Ag$_4$Rh$_8$Te$_5$ (I4/m); r²SCAN; ρ: 10.29 g/cm³; atomisation energy per atom: 3.97 eV/atom; DOS at the Fermi level: 0.70 per eV per atom
CrTaSi (Pnma); r²SCAN; cell volume per atom: 14.4 Å^3/atom